Formula	Space group	Theory	Result
ordered Mg2TeI1.5Br0.5	Cm	r2SCAN+D3(BJ)	density ρ 4.486 g/cm3; average nearest-neighbour interatomic distance 2.859 Å; cell length a 21.63 Å; unit cell dimension b 4.128 Å; unit-cell edge length c 7.138 Å; β angle of the conventional unit cell 109.3 degrees
Na2O	P42/mnm	DFT-LDA	calculated minimum direct energy gap 1.060 eV